Computed values

IrH(PF<sub>3</sub>)<sub>4</sub>* dissociation into IrH(PF<sub>3</sub>)<sub>3</sub>* and PF<sub>3</sub>* on Ir(111) by harmonic transition-state theory on RPBE//rev-vdW-DF2 (remark: no saddle, as the path falls straight to the products; further bonds break past the saddle; the reactant is unbound in this method, so this means little) -> 200 °C forward rate constant, log10(k/s⁻¹) 0.9, 300 °C forward rate constant, log10(k/s⁻¹) 2.7, 400 °C forward rate constant, log10(k/s⁻¹) 4.1
isolated neutral O–Ir diatomic system, lowest electronic state found, classical scattering by the repulsive part of the potential, O striking Ir at rest, by laboratory energy by scalar-relativistic r2SCAN (remark: not checked against measurements) -> S<sub>n</sub> at 108 eV 42.4 eV Å², S<sub>n</sub> at 325 eV 80.8 eV Å², S<sub>n</sub> at 1083 eV 145 eV Å², S<sub>n</sub> at 3250 eV 212 eV Å²
cyclo[CH<sub>2</sub>CH<sub>2</sub>CH<sub>2</sub>CH<sub>2</sub>CH]* on Si-terminated tetragonal MoSi<sub>2</sub>(112) by r2SCAN+rVV10//rev-vdW-DF2 (remark: the same calculation in rev-vdW-DF2 missed its lab check) -> formation energy relative to CH<sub>4</sub>(g) and H<sub>2</sub>(g) 3.15 eV
4H-CSi, Pt substitutional on C, 4H polytype, quasi-cubic (k) C site, charge +2, no free-carrier scattering, 1e20 defects/cm³ by HSE06 (partly with r2SCAN force constants) + T-matrix and Boltzmann transport (remark: the same calculation in r2SCAN missed its lab check on dopants that give free carriers; the defect's scattering is probably a little low; from a small supercell, whose images affect the defect strongly) -> mean phonon relaxation rate due to defect scattering at 2 THz 17 ns⁻¹, mean phonon relaxation rate due to defect scattering at 3 THz 670 ns⁻¹, mean phonon relaxation rate due to defect scattering at 4 THz 98 ns⁻¹, mean phonon relaxation rate due to defect scattering at 6 THz 51 ns⁻¹, mean phonon relaxation rate due to defect scattering at 8 THz 120 ns⁻¹, mean phonon relaxation rate due to defect scattering at 12 THz 170 ns⁻¹
AsCaPt in I4<sub>1</sub>md, r2SCAN structure by r2SCAN meta-GGA -> average Fermi velocity 4.94 ×10⁵ m/s
bare Ge(100), with buckled dimers (p(2×2)), reaction GeH4 → GeH3* + H*, 1.28 nm² cell, gas at 10 Pa by transition-state theory on optB88-vdW//r2SCAN+rVV10 (remark: r2SCAN+rVV10 missed its lab check on sticking probabilities; a by-product's leaving isn't counted; a lower path may exist; the product can fall back, so it assumes a further step that takes 1 s) -> lg(r<sub>net</sub> / s⁻¹) per site, competing pathways excluded, T = 150 °C -1.4, lg(r<sub>net</sub> / s⁻¹) per site, competing pathways excluded, T = 250 °C -0.8, lg(r<sub>net</sub> / s⁻¹) per site, competing pathways excluded, T = 350 °C -1.6, lg(r<sub>net</sub> / s⁻¹) per site, competing pathways excluded, T = 450 °C -2.8
the gas-phase reaction SnMe3(NHMe) → SnHMe3 + HN=CH2 by transition-state theory on ωB97M-V//PBE0-D3(BJ) (remark: not checked against measurements) -> decadic logarithm of k∞ in s⁻¹ at a temperature of 200 °C -15.9, decadic logarithm of k∞ in s⁻¹ at a temperature of 300 °C -10.9, decadic logarithm of k∞ in s⁻¹ at a temperature of 400 °C -7.3
gaseous Hf(NMe2)2(NEtMe), name: bis(dimethylamido)(ethylmethylamido)hafnium by binary-encounter-Bethe (BEB) theory on Hartree-Fock orbitals with an ωB97M-V threshold (remark: not checked against measurements; Hartree-Fock's electronic state may differ from DFT's) -> total electron-impact ionization cross section Q<sub>ion</sub>(50 eV) 28.9 Å², total electron-impact ionization cross section Q<sub>ion</sub>(70 eV) 30.6 Å², total electron-impact ionization cross section Q<sub>ion</sub>(100 eV) 29.7 Å², total electron-impact ionization cross section Q<sub>ion</sub>(200 eV) 23.6 Å², total electron-impact ionization cross section Q<sub>ion</sub>(500 eV) 13.8 Å², total electron-impact ionization cross section Q<sub>ion</sub>(1000 eV) 8.37 Å²
silylated SiO<sub>2</sub> (α-cristobalite, (101) face) with 2.4 –OSi(CH₃)₃ and 2.4 residual OH per nm², C atom (bonded to 3 H and C; one of 3 alike) of intact adsorbed AlEt3, coverage 0.61 per nm² by PBEsol ΔSCF on r2SCAN+rVV10 geometries (remark: not checked against measurements; one of several forms of this termination) -> ΔE<sub>B</sub>(C 1s) relative to C bound to 3 H and C in the free Al(C2H5)3 molecule -1.45 eV
anatase TiO<sub>2</sub>:Al,Ta (1 Al and 1 Ta at Ti sites, 8-formula-unit cell), lowest arrangement found, stress-free, space group P-42m, the ideal anatase cell's axes a ≤ b by r2SCAN+rVV10 (remark: not checked against measurements) -> lattice parameter a 3.769 Å, length of lattice vector b 3.769 Å, c 9.559 Å, volume per f.u. 33.94 Å3
CuAu-ordered Ga<sub>0.5</sub>Al<sub>0.5</sub>As in P-4m2, Ir substitutional on Al, an ordered alloy by HSE06 hybrid DFT (remark: a lower state may be missing) -> zero-phonon line (ZPL) for electron capture at q = +1 1.19 eV, d<sub>FC</sub> (electron capture, initial charge state +1) 0.24 eV, mean phonon energy ħω for electron capture at q = +1 21 meV, HR factor S, lower limit (e⁻ capture, charge state +1) 11.2, classical nonradiative multiphonon (NMP) barrier for electron capture in charge state +1 0.95 eV, luminescence band maximum for radiative capture of an electron by the defect with charge +1 0.95 eV
cleavage of iodine from surface-bound MoOI<sub>3</sub>, with MoOI<sub>2</sub> and I both staying adsorbed, on Mo<sub>3</sub>Si(110) terminated by silicon by RPBE//rev-vdW-DF2 (remark: this method puts whole depositions too far uphill) -> ΔE of reaction with adsorbates at infinite separation -0.47 eV
Al<sub>2</sub>O<sub>3</sub>/In<sub>0.5</sub>Ga<sub>0.5</sub>As(001) stack (cation-terminated substrate), O atom (bonded to 3 Al at 1.83 to 1.90 Å; 2.6 Å from the defect's centre; 4.1 Å into the amorphous Al2O3 from the interface) at an O vacancy (charge 0; 5.8 Å into the amorphous Al2O3 from the interface) in a stack by r2SCAN ΔSCF on HSE06 geometries (remark: atoms' shifts narrowly missed their lab check; one small model of the interface; the alloy is an ordered stand-in) -> change in the same atom's O 1s binding energy on introducing the defect -0.01 eV
amorphous indium-zinc oxide (2:1 In:Zn), O atom (bonded to 2 In and 2 Zn; to 2 In and 1 Zn without the defect; 3.91 Å from the defect) at interstitial H (charge +1; as a hydroxyl; nearest metals Zn at 2.4 Å, In at 2.7 Å, In at 2.7 Å, Zn at 2.8 Å and In at 2.9 Å) by r2SCAN meta-GGA (remark: such values missed their lab check; a learned potential made the glass; includes a lasting rearrangement of the glass; the sign means little, as η is near 1) -> ¹⁷O quadrupolar coupling constant C_Q 1.52 MHz, EFG asymmetry parameter η 0.99
amorphous indium-gallium oxide (1:1 In:Ga), O atom (bonded to 2 In and 1 Ga; 3.21 Å from the defect) at an O vacancy (charge 0; the missing O was bonded to 1 In and 2 Ga; nearest metals Ga at 1.4 Å, Ga at 1.6 Å, In at 2.6 Å, In at 3.8 Å and In at 3.9 Å) by LAK on r2SCAN geometries (remark: such values missed their lab check; a learned potential made the glass) -> ¹⁷O quadrupolar coupling constant C_Q 5.15 MHz
Pca2_1 Hf<sub>0.5</sub>Zr<sub>0.5</sub>O<sub>2</sub> (100) slab in vacuum (2 cation layers), polar axis c, Hf and Zr in alternate planes, with 2 × (O replaced by 2 F) on each face per 26 Å² cell by HSE06 on r2SCAN+rVV10 geometries (remark: this method missed its lab check; the k-mesh can miss a band edge) -> ionization energy from the bulk VBM at the positive polar surface 10.55 eV, bulk-referenced IP on the negative side of the polarization 10.49 eV
Al<sub>2</sub>Au in Fm-3m, interstitial O atom, most stable site, O next to 2 Al, O taken from H2O with release of H2 by RPBE on rescaled r2SCAN geometries (remark: not checked against measurements) -> solution energy without ZPE correction 0.97 eV, solution energy including r2SCAN zero-point energy 0.76 eV
gas-phase dissociative ionization e⁻ + TiCp(OMe)3 → TiCp(OMe)2 + OCH3⁺ (rearranged) + 2 e⁻ by r2SCAN-D4//ωB97X-D3(BJ) (remark: not checked against measurements) -> 0 K thermochemical limit for the reaction 11.07 eV
CH<sub>3</sub>NH(a) → CH<sub>2</sub>NH(a) + H(a) on the Ru(10-15) facet by harmonic transition-state theory on rev-vdW-DF2 (remark: this method missed its lab check on barriers) -> 200 °C forward rate constant, log10(k/s⁻¹) 8.5, 300 °C forward rate constant, log10(k/s⁻¹) 9.3, 400 °C forward rate constant, log10(k/s⁻¹) 9.8, log10 of the reverse rate constant in s⁻¹ at 300 °C, per site at unit coverages 6.8
gaseous GaH(OEt), name: ethoxohydridogallium by binary-encounter-Bethe (BEB) theory on Hartree-Fock orbitals with an ωB97M-V threshold (remark: not checked against measurements) -> k<sub>ion</sub> (Maxwellian electrons, k<sub>BT</sub> = 2 eV) 3.5e-16 m³/s, k<sub>ion</sub> (Maxwellian electrons, k<sub>BT</sub> = 3 eV) 2.3e-15 m³/s, k<sub>ion</sub> (Maxwellian electrons, k<sub>BT</sub> = 5 eV) 1.4e-14 m³/s, k<sub>ion</sub> (Maxwellian electrons, k<sub>BT</sub> = 10 eV) 6.9e-14 m³/s
isolated neutral La–Hg diatomic system, lowest electronic state found, the interaction energy over the bare nuclei's repulsion by scalar-relativistic r2SCAN (remark: not checked against measurements) -> Coulomb screening function at an internuclear distance of 0.9 Å 0.00784, Coulomb screening function at an internuclear distance of 1 Å 0.00546, Coulomb screening function at an internuclear distance of 1.1 Å 0.00381
antipolar orthorhombic (Pbca) Hf0.5Zr0.5O2 with Ce on 6.25% of the cation sites, clamped to the polar phase's (001) plane at -1% biaxial strain, in its own lowest orientation, one quasi-random Hf15Zr15Ce2O64 cell by r2SCAN+rVV10 (remark: not checked against measurements) -> smallest of the three pseudocubic lattice parameters 5.016 Å, pseudocubic lattice parameter b<sub>pc</sub>, with a<sub>pc</sub> ≤ b<sub>pc</sub> ≤ c<sub>pc</sub> 5.117 Å, max(a<sub>pc</sub>, b<sub>pc</sub>, c<sub>pc</sub>) 5.218 Å
NiAl in Pm-3m, under a constant hydrostatic pressure of 8 GPa, in tension along [111], other stresses relaxed, stress and strain counted from the hydrostatic state by r2SCAN meta-GGA -> lowest phonon frequency at 12.5% tensile strain (small-supercell wavevectors, translational modes excluded, negative if imaginary) 1.38 THz
reaction Si(CF<sub>3</sub>)F<sub>2</sub>(g) + e⁻ → SiF<sub>2</sub>(g) + CF<sub>3</sub>⁺(g) + 2e⁻ by r2SCAN-D4//ωB97X-D3(BJ) (remark: not checked against measurements) -> 0 K thermochemical limit for the reaction 10.68 eV
reaction of [TaO(OH)<sub>3</sub>(H<sub>2</sub>O)<sub>2</sub>] with H⁺ and Cl⁻ in water to give [TaCl(OH)<sub>4</sub>(H<sub>2</sub>O)] and H<sub>2</sub>O by ωB97M-V/C-PCM//B3LYP-D4 with no outer waters and a literature proton hydration energy (remark: not checked against measurements, and ωB97M-V/SMD's mean absolute error on binding constants is 8.1 log units) -> base-10 logarithm of the equilibrium constant at 25 °C 6.2
three-Ga-backed N dangling-bond trap near the Al<sub>2</sub>O<sub>3</sub>-on-GaN(0001) interface, 1.1 Å into the GaN from interface 2, the N face, (000-1), of GaN against Al2O3, total charge 0, reaction: N-H + H′2 → N-H′ + HH′ by r2SCAN+rVV10 (remark: one path at one site in one model; not checked against measurements) -> IS energy vs. isolated neutral passivated site + H<sub>2</sub>(g) 0.86 eV, transition-state energy E<sub>TS</sub> referenced to the isolated neutral passivated dangling bond and H<sub>2</sub>(g) 2.67 eV, energy of the reaction end point, taking the isolated charge-neutral passivated site plus H<sub>2</sub>(g) as zero 0.86 eV
unsupported (100) thin film of β-phase (C2/m) Ga<sub>2</sub>O<sub>3</sub> with a thickness of 6 cation layers, indexed on a 12.2 × 3.0 × 5.8 Å cell, bare by r2SCAN+rVV10 (remark: not checked against measurements) -> tensile surface stress along the 3.04 Å in-plane lattice vector (compression negative) 3.33 N/m, surface stress component perpendicular to the 3.04 Å axis (positive in tension) 1.52 N/m, absolute shear surface stress along the 3.04 Å lattice vector 0.00 N/m
pseudomorphic Ni on Zn(0001) by RPBE (remark: the same calculation in r2SCAN+rVV10 missed its lab check on wetting) -> wetting energy per atom for monolayer 1 (relative to unstrained bulk metal, negative if wetting is favorable) 0.52 eV, ΔE<sub>f</sub> (ML 2) per atom vs. unstrained bulk metal 0.12 eV, ΔE<sub>f</sub> (ML 3) per atom vs. unstrained bulk metal 0.06 eV, γ(1 ML/substrate) − γ(bare substrate), with μ<sub>metal</sub> = E<sub>bulk</sub> 1.34 J m-2, average energy per atom to desorb the whole first monolayer as free atoms 3.61 eV, energy change per atom on swapping the first monolayer with the substrate's outermost layer -0.66 eV
MoOI2 adsorbed on Mo(110) precovered with 14.3 Si per nm², 1.12 nm² cell by r2SCAN+rVV10//rev-vdW-DF2 (remark: the same calculation in rev-vdW-DF2 missed its lab check on clean surfaces; the surface itself rearranges) -> ΔE<sub>ads</sub> (negative for stable adsorption) -3.91 eV
SiH<sub>2</sub>Cl<sub>2</sub> on clean Si<sub>0.5</sub>Ge<sub>0.5</sub>(100), p(2×2) reconstruction with asymmetric (buckled) dimers, coverage 0.82 per nm², intact by rev-vdW-DF2//r2SCAN+rVV10 (remark: the same calculation in r2SCAN+rVV10 missed its lab check; one random arrangement of the alloy; at best metastable, as a reacted form is lower in r2SCAN+rVV10) -> binding energy to the surface (negative if bound) -0.42 eV
HfO<sub>4</sub>Si in I4<sub>1</sub>/amd, complex formed by an interstitial H atom and a B substitutional on Si, in its lowest form at each charge by HSE06 hybrid DFT (remark: the supercell may bias an open shell's anisotropy; not checked against measurements) -> formation energy relative to the unstrained crystal at -1.5% hydrostatic volume strain, charge +1, Fermi energy at the valence band edge -77 meV, formation energy relative to the unstrained crystal at +1.5% hydrostatic volume strain, charge +1, Fermi energy at the valence band edge 69 meV, formation enthalpy change of the defect in charge state +1 with -2% equibiaxial strain in the (001) plane, Fermi energy at the valence-band edge -47 meV, formation enthalpy change of the defect in charge state +1 with +2% equibiaxial strain in the (001) plane, Fermi energy at the valence-band edge -8 meV, formation energy at -1% strain under [100] uniaxial stress relative to the unstrained crystal, charge state +1, energetically most favourable orientation, Fermi level at the valence band maximum -71 meV, formation energy at +1% strain under [100] uniaxial stress relative to the unstrained crystal, charge state +1, energetically most favourable orientation, Fermi level at the valence band maximum -65 meV
bare TiN(100), reaction [C2H3O2]* + MoCp2H2 → H* + [C2H3O2]MoH(C5H5)2* (MoCp2H2 = bis(cyclopentadienyl)dihydridomolybdenum) at a full inhibitor layer of acetic acid (bound by AcOH → C2H3O2* + ½ H2; 5.6 per nm²), less one molecule per cell,, 1.78 nm² cell, gas at 10 Pa by transition-state theory on optB88-vdW//r2SCAN+rVV10 (remark: not checked against measurements; from a constrained structure, not a true saddle; the constraint may raise the top; with estimated vibrations) -> activation energy for reaction out of the adsorbed state from the Arrhenius equation at 250 °C 3.45 eV, lg(k/s⁻¹) for the reaction starting from the adsorbed state, 250 °C -20.9, log10(r<sub>fwd</sub> / s⁻¹) per site at 250 °C, reverse reaction neglected -22.2